formula & space group & method & result \\
\hline
La3Ru4Ge4 & I-43m & r²SCAN & position of the reflectivity dip 480 nm; reflectance at the dip 47 % \\
CoGe2 & Cmce & r²SCAN & EFG V_zz (Co) -0.68 ×10²¹ V/m²; η_Q(Co) 0.22; abs(C_Q) for Co 6.94 MHz; highest Co NQR frequency 1.48 MHz \\
CaAgTi(PO4)3 & #161 & r²SCAN & density of states effective mass for electrons 10 m₀; conduction-band effective DOS at 300 K 8.3e+20 cm⁻³; spacing of the two lowest conduction bands in the spin channel of the CBM 0.00 eV; effective mass of a hole (m*_h) 1.2 m₀; m_h* (DOS) 7.9 m₀; N_v at 300 K 5.5e+20 cm⁻³ \\
CaSiP2 & #122 & r²SCAN + spin-orbit coupling & SOC-induced valence-band spin splitting 0.00 meV; conduction band spin-splitting energy 3 meV \\